First-principles data

Task: estimate the optB88-vdW//rev-vdW-DF2 result for CO(ads) on Ir(100) (1.19 nm² cell) (remark: a forced packing, past saturation).
Answer: mean adsorption energy per adsorbate (negative if bound) (15.1 per nm²) -1.51 eV and mean adsorption energy per adsorbate (negative if bound) (16.8 per nm²) -1.18 eV

Q: What does DFT-PBEsol give for the band of the O-H stretch of weakly hydrogen-bonded OH bonded to Ti (2 modes per cell) on hydroxylated anatase TiO₂(001), with 4.7 terminal OH per nm² (1.3 nm² cell) (remark: such values missed their lab check in r2SCAN+rVV10; the real surface's full reconstruction is left out)?
A: The harmonic wavenumber (intensity-weighted mean) is 3273 cm-1.

Task: estimate the RPBE//rev-vdW-DF2 result for the decomposition of adsorbed Al(N(CH₃)₂)Cl₂ to adsorbed AlCl₂ and N(CH₃)₂ on aluminum-terminated NiAl(100).
Answer: activation barrier from the adsorbed reactant 0.78 eV and energy of the transition state relative to the gas-phase reactant -1.08 eV

Task: estimate the optB86b-vdW on r2SCAN geometries result for vacancy-mediated migration of zinc in tungsten semicarbide (P-31m, no. 162) (on W's site, paired with a vacancy of W, rich limits set by the pure elements or spontaneous vacancies, ignoring other compounds) (remark: the same calculation in r2SCAN missed its lab check; diffusion in real samples may be far faster).
Answer: activation energy of diffusion with equilibrium vacancies (W-rich) 4.33 eV and activation energy of diffusion with equilibrium vacancies (C-rich) 4.25 eV

Q: What does optB88-vdW//rev-vdW-DF2 give for SiHCl3 adsorbed on Ru/Si-terminated CsCl-type RuSi(110) precovered with 16.5 Ru per nm² (0.97 nm² cell) (remark: the same calculation in rev-vdW-DF2 missed its lab check on clean surfaces; the program warned about an electronic state; an adsorbed state may be short-lived; it may split as it lands)?
A: The adsorption energy (negative if bound) is -0.74 eV.

Q: What does r2SCAN+rVV10 give for the etch step (*Si)(*SiH)2Si(CH3) + HF(g) → (*Si)(*SiH)SiF(CH3) + *SiH2 (HF breaking the Si-Si chain bond) on Si(110):H (1 H per top Si) (1.25 nm² cell) (remark: its k-points omit Γ, so the gap may be too wide)?
A: The highest occupied level of the slab (before the step, relative to vacuum) is -5.19 eV and the lowest unoccupied level of the slab (before the step, relative to vacuum) is -3.11 eV.

Q: What does DFT (r2SCAN) give for an O vacancy holding one H in amorphous Sn-Zn oxide (Sn:Zn = 1:1) (remark: a learned potential made the glass; not checked against measurements; leaves out levels buried in the valence band; some of its traps are shallow in r2SCAN, and may ionise in a larger cell)?
A: The standard deviation over sites of the filled Kohn-Sham defect level (charge -1) is 0.37 eV.

Q: What does DFT (r2SCAN) give for a Ga atom (bonded to 4 O; 3.58 Å from the defect) at an O vacancy holding two H (charge +2; as one H on metal and a hydroxyl; the missing O was bonded to 2 Ga and 1 Zn; nearest metals Zn at 1.7 Å, Ga at 1.8 Å, Ga at 3.1 Å, Ga at 3.3 Å and Ga at 3.3 Å) in amorphous GaZnO_x (Ga/Zn = 2/1) (remark: not checked against measurements; a learned potential made the glass; includes a lasting rearrangement of the glass; without the cell's charged background, about 0.2 eV higher per unit of positive charge; with the core hole its sign may differ)?
A: The initial-state Ga 1s binding-energy shift (relative to its element's mean in the defect-free film) is -0.26 eV and the initial-state Ga 1s binding-energy shift (relative to the same atom without the defect) is -0.16 eV.

Q: What does HSE06 on r2SCAN geometries give for an O atom (bonded to 1 In, 2 Ga and 1 Zn; 2.92 Å from the defect) at an O vacancy holding one H (charge +1; as H on metal; the missing O was bonded to 1 In, 1 Ga and 1 Zn; nearest metals Ga at 1.7 Å, In at 2.3 Å, Zn at 2.4 Å, In at 3.3 Å and Zn at 3.3 Å) in amorphous In-Ga-Zn oxide (In:Ga:Zn = 2:1:2) (remark: such values missed their lab check; a learned potential made the glass)?
A: The quadrupole coupling C_Q of ¹⁷O is 1.41 MHz.

Task: estimate the optB88-vdW//rev-vdW-DF2 result for the reaction SiH2I2* → SiH2I* + I* on Co/Si-terminated CoSi(100) precovered with 3.4 CO per nm² (1.17 nm² cell) (remark: the same calculation in rev-vdW-DF2 missed its lab check on clean surfaces' barriers; an adsorbed state may be short-lived).
Answer: activation barrier from the adsorbed reactant 0.42 eV

Q: What does RPBE//rev-vdW-DF2 give for the reaction Hf(N(CH3)2)(NH3)(Cp)* → Hf(N(CH3)2)(NH2)(Cp)* + H* on Hf/N-terminated HfN(100) (remark: the barrier may be too low, as DFT didn't follow the whole path)?
A: The activation barrier from the adsorbed reactant is 0.51 eV.

Q: What does DFT-PBEsol give for H diffusion along the Σ11 (113)[1-10] symmetric tilt grain boundary in bcc Mo (remark: the same calculation in r2SCAN missed its lab check)?
A: The migration barrier of the interstitial H (along [1-10]) is 0.40 eV and the migration barrier of the interstitial H (along [33-2]) is 1.26 eV.

Q: What does hybrid DFT (HSE06) give for S on O's site next to a vacancy of O in monoclinic HfO2 (P21/c) (charge +1, spin 1/2, on the O site with 3 Hf at a mean 2.08 Å and the O site with 3 Hf at a mean 2.08 Å, about C1 symmetry, nucleus: Hf with 7 O at 2.04 to 2.24 Å, 3.89 Å from the atom with the most spin) (remark: hardly checked against measurements for such a metal; the orbital term is left out, and may be large; the isotropic part lacks core polarization)?
A: The principal ¹⁷⁷Hf hyperfine value (smallest in size) is 12.5 MHz, the principal ¹⁷⁷Hf hyperfine value (middle in size) is 13.2 MHz and the principal ¹⁷⁷Hf hyperfine value (largest in size) is 13.9 MHz.

Q: What does DFT (r2SCAN) give for an O atom (bonded to 3 Ga; to 4 Ga without the defect; 3.37 Å from the defect) at an O vacancy holding one H (charge -1; as H on metal; the missing O was bonded to 2 Ga and 1 Zn; nearest metals Ga at 1.3 Å, Ga at 1.7 Å, Zn at 2.1 Å, Ga at 3.0 Å and Ga at 3.5 Å) in a-In–Ga–Zn–O with cation ratio In:Ga:Zn = 1:4:1 (remark: not checked against measurements; a learned potential made the glass; metals trap two of the electrons, and in HSE06 such forms are almost never as stable as charge +1; without the cell's charged background, about 0.2 eV higher per unit of positive charge; with the core hole its sign may differ)?
A: The initial-state O 1s binding-energy shift (relative to its element's mean in the defect-free film) is 0.43 eV and the initial-state O 1s binding-energy shift (relative to the same atom without the defect) is -0.33 eV.

Task: estimate the transition-state theory on r2SCAN+rVV10 result for the reaction Si-N + HCl → Si-Cl + H-N of one molecule with one Si-N bond in amorphous Hf2Si2O5N2 (at one 1.75 Å bond picked for a low transition state, with the attacked Si bonded to 2 O and 2 N, and the leaving N to 3 Si at angles of 110° and 120° to the bond) (remark: not checked against measurements; a learned potential made the glass; other bonds change too; the search is unsure in glasses with a metal; includes the molecule's move from another atom, where it may react more easily; the attacked bond doesn't fully break; a higher saddle may lie on the way; no tunnelling or back reaction).
Answer: log10 of the rate constant in s⁻¹ (once the molecule is beside the bond, 400 °C) 9.7 and log10 of the rate constant in s⁻¹ (once the molecule is beside the bond, 900 °C) 11.3

Q: What does one-shot HSE06 on r2SCAN+rVV10 orbitals and geometries give for an unsupported 6-cation-layer Hf₀.₅Zr₀.₅O₂ (001) slab cleaved from the antipolar Pbca phase (indexed on a 10.0 × 5.2 × 5.1 Å cell, Hf and Zr in alternate planes, bare, doped with 2 N for O and 1 O vacancy per 53 Å² cell, dopants in the second cation layer) (remark: not checked against measurements; includes a lasting rearrangement of the host; includes a move of the O vacancy to the surface)?
A: The solution energy (taking up NH3 and giving off H2O) is 2.379 eV per N.

Task: estimate the HSE06 (relaxed in HSE06) result for O interstitial in amorphous In-Ga-O (In:Ga = 3:1) (remark: a learned potential made the glass; not checked against measurements; it may sooner change its charge at most sites; a lower hop is often missed).
Answer: standard deviation over sites of the lowest single-hop barrier (charge 0, the O-O bond passes to another pair of O) 0.14 eV

Q: What does HSE06 on r2SCAN+rVV10 geometries give for the (31-40)-plane 180° domain wall of wz-CuBr (an IDB* with a kink every 3½ cells, whose step moves those kinks) (remark: not checked against measurements; the cell's two walls may interact; the functionals may have ended in unlike forms of the wall)?
A: The wall energy is 193.4 mJ/m².

Q: What does B3LYP-D4/C-PCM with no outer waters give for aqueous [Ta(C5H9NO2)(OH)5] (octahedral, singlet, ligand bound by 1 carboxyl O, protonated at amine N; ligand, in any protonation state: L-prolinate)?
A: The highest harmonic wavenumber is 3834 cm-1.

Q: What does DFT (r2SCAN) give for a substitutional Ge on the site of a threefold Al with three N neighbours, near an interface of Si₃N₄ on polar Al₀.₂₅Ga₀.₇₅N (0.7 Å into the Al0.25Ga0.75N from interface 1, the metal face, (0001), of Al0.25Ga0.75N against Si3N4) (remark: one site in one model; the defect moves or rebonds away from this site; the same calculation in HSE06 missed its lab check)?
A: The transition level above valence band of Al0.25Ga0.75N (+2/+1) is 0.56 eV.

Task: estimate the rev-vdW-DF2 result for the reaction NiCp2(g) + 43/4 O2(g) → Ni(s) + 10 CO2(g) + 7/2 H2(g) + 3/2 H2O(g) (remark: this method missed its lab check, putting depositions too far uphill).
Answer: electronic reaction energy -45.22 eV, reaction free energy with each gas at 1 bar (200 °C) -47.00 eV, reaction free energy with each gas at 1 bar (300 °C) -47.32 eV and reaction free energy with each gas at 1 bar (400 °C) -47.65 eV

Task: estimate the HSE06 on r2SCAN geometries result for AlAs (F-43m) with Mg on 6.25% of the Al sites (1.4×10²¹ cm⁻³) (periodic array of neutral dopants, at the undoped r2SCAN lattice, no spin-orbit coupling) (remark: not checked against measurements).
Answer: number of free holes per dopant 1 and computed band gap of the undoped host 2.085 eV

Task: estimate the HSE06 (partly with r2SCAN force constants) + T-matrix and Boltzmann transport result for a W_Ge center in zinc-blende Ge₀.₅Si₀.₅ (ordered model, charge -2, no free-carrier scattering) (remark: the same calculation in r2SCAN missed its lab check on dopants that give free carriers; from a small supercell, whose images affect the defect strongly; the real, disordered material conducts heat much less well).
Answer: threshold defect concentration (lowering the lattice thermal conductivity at 300 K by 10%) 1.8e+18 cm⁻³ and threshold defect concentration (lowering the lattice thermal conductivity at 300 K by 50%) 3.4e+19 cm⁻³

Q: What does r2SCAN ΔSCF on r2SCAN+rVV10 geometries give for an N atom (in C12H33HfN4; bonded to 2 C and Hf; N-C 1.45 to 1.46 Å, N-Hf 2.07 Å; one of 2 alike) of reacted Hf(NEtMe)4 (turned into C12H33HfN4 (with H from the slab, on O)) on bixbyite-phase In₂O₃(111) after hydroxylation, with 3.4 OH/nm² in bridging positions (coverage 0.56 per nm²) (remark: its lab check passed, but had no case like this; other products may be lower)?
A: The core-level N 1s binding energy (from the vacuum level of the adsorbate-free surface, calibrated to one measured line) is 402.22 eV.

Q: What does rev-vdW-DF2//r2SCAN+rVV10 give for the reaction Mg(C5H5)2(g) + H* → MgC5H5* + C5H6(g) (exchange with a surface group; the molecule's C atom bonds to the surface group's H atom, and the rest of the molecule stays on the surface) at a surface N adatom on H-covered AlN(0001)-(2×2) surface with N adatoms (1.00 nm² cell) (remark: not checked against measurements; a higher saddle may lie on the way; the saddle covers only a later part of the step; the saddle covers only part of the step)?
A: The reverse barrier (from the adsorbed products) is 0.59 eV.

Task: estimate the HSE06 on r2SCAN geometries result for an O atom (bonded to 2 In and 1 Ga at 1.86 to 2.19 Å) in a-In–Ga–Zn–O with cation ratio In:Ga:Zn = 2:1:1 (defect-free, quenched sample 8) (remark: such values missed their lab check; a learned potential made the glass).
Answer: quadrupole coupling C_Q of ¹⁷O 3.79 MHz

Task: estimate the binary-encounter-Bethe (BEB) theory on Hartree-Fock orbitals with an ωB97M-V threshold result for gaseous Sc(OH)(OEt)2 (name: diethoxo(hydroxo)scandium) (remark: not checked against measurements).
Answer: electron-impact ionization rate coefficient (Maxwellian electrons, kT = 2 eV) 2.9e-16 m³/s, electron-impact ionization rate coefficient (Maxwellian electrons, kT = 3 eV) 2.7e-15 m³/s, electron-impact ionization rate coefficient (Maxwellian electrons, kT = 5 eV) 2e-14 m³/s and electron-impact ionization rate coefficient (Maxwellian electrons, kT = 10 eV) 1.1e-13 m³/s

Q: What does DD-r2SCAN give for a Liᵢ-S_O pair in low quartz (silicon dioxide) (net spin 0 μB at charge +1 and 1 μB at charge 0) (remark: one charge is never the lowest (negative U); the pair isn't bound at some charges; one vibration describes it poorly; such values missed their lab check)?
A: The Huang Rhys factor (charge +1, from the geometry of charge 0) is 97, the effective phonon energy (charge +1, along the +1/0 configuration coordinate) is 50 meV, the effective phonon energy (charge 0, along the +1/0 configuration coordinate) is 36 meV and the emission width at 0 K (hole capture at charge 0) is 0.65 eV.

Task: estimate the hybrid DFT (HSE06) result for a V_O-Y_Zr pair in zirconium orthosilicate (I4₁/amd, no. 141) (charge 0, spin 1/2, about Cs symmetry, nucleus: O with 1 Si at 1.63 Å and 2 Zr at 2.13 to 2.32 Å, 3.31 Å from the atom with the most spin, mean of 2 alike) (remark: this charge is never the stable one).
Answer: isotropic ¹⁷O hyperfine coupling a -3.38 MHz, axial ¹⁷O hyperfine coupling b (A∥ = a + 2b) -1.59 MHz, net spin on the atom (in its Voronoi cell) 0.019 electrons and net p spin on the atom (in its PAW sphere) 0.006 electrons

Q: What does PBEsol ΔSCF on r2SCAN+rVV10 geometries give for an O atom (in C3H7AlO; bonded to C and Al) of the adsorbed product of the step O-H* + O-AlMe(OiPr)* → (O)2Al(OiPr)* + CH4 (earlier: AlMe2(OiPr) monomer binds at O-H and loses Me as CH4) on hydroxylated hexagonal La₂O₃(0001) (10.0 OH/nm²) (coverage 0.83 per nm²) (remark: its lab check passed, but had no case like this; one of several forms of this termination; the surface is metastable, as it has a lower form; the product may have lower forms; a little less sure, as it converged slowly)?
A: The core-level O 1s binding energy (from the vacuum level of the adsorbate-free surface, calibrated to one measured line) is 535.05 eV.

Q: What does DD-PBE0 on HSE06 geometries give for a Hᵢ-Li_Ga pair in β-gallia (charge 0, spin 1/2, on the Ga site with 4 O at a mean 1.84 Å, about C1 symmetry, nucleus: O with 2 Ga at 1.89 to 2.00 Å and 1 Li at 1.90 Å, with the most spin)?
A: The isotropic ¹⁷O hyperfine coupling a is -61.1 MHz, the axial ¹⁷O hyperfine coupling b (A∥ = a + 2b) is -127 MHz, the quadrupole coupling eQVzz/h of ¹⁷O is -12.7 MHz and the net spin on the atom (in its Voronoi cell) is 0.832 electrons.

Q: What does rev-vdW-DF2 give for the reaction CH3OH* → CH2OH* + H* on Ru(0001) precovered with 1.9 (MeCp) per nm² (1.59 nm² cell) (remark: this method missed its lab check on clean surfaces' barriers; the clean surface's cell may differ in width)?
A: The energy of the transition state less that on the clean surface, both relative to the gas is 0.15 eV.